Calculated properties

wurtzite AlN in P63mc, S on N's site next to Zr on Al's site, charge 0, spin 1, about C3v symmetry, nucleus: Al with 4 N at 1.89 to 1.92 Å, 4.38 Å from the atom with the most spin / DD-PBE0 on HSE06 geometries / quadrupole coupling constant CQ(²⁷Al) 3.38 MHz / net spin within the atom's Voronoi cell 0.010 electrons
corundum (Al2O3), Ta interstitial, charge +2, spin 1/2, about Ci symmetry, nucleus: Al with 6 O at 1.80 to 2.01 Å, 2.9 Å from the atom with the most spin, mean of 2 alike / r2SCAN on HSE06 geometries (remark: this charge is never the stable one; the sign means little, as η is near 1) / quadrupole coupling constant CQ(²⁷Al) -3.15 MHz